Calculated properties

DD-r2SCAN run on diamond cubic Si, Cu(i) defect, in its lowest form at each charge finished: isotropic principal value of the elastic dipole (positive if it expands the crystal) (charge +1, Fermi level at the valence band top) = 3.4 eV
DFT-PBEsol run on zinc-blende Si0.5Ge0.5, Ca(i) defect, an ordered alloy, in the lowest form on its migration path (remark: not checked against measurements) finished: isotropic principal value of the elastic dipole (positive if it expands the crystal) (charge +2, Fermi level at the valence band top) = 13.3 eV
DFT-r2SCAN run on fluorite-type NiSi2, Cd(Ni) defect (remark: not checked against measurements) finished: isotropic principal value of the elastic dipole (positive if it expands the crystal) = 23.0 eV
DFT-PBEsol run on B2 RuAl (Pm-3m), Ta on Al's site (remark: not checked against measurements) finished: isotropic principal value of the elastic dipole (positive if it expands the crystal) = 6.7 eV